DFT results

* 3C-SiC [F-43m], B on C's site next to P on Si's site, 3C polytype, charge 0, C3v symmetry: HSE06 at r2SCAN's lattice mean separation of the defect's phosphorus atom from 3 neighbouring carbon atoms 1.837 angstrom, length of the defect's B-P bond 1.849 angstrom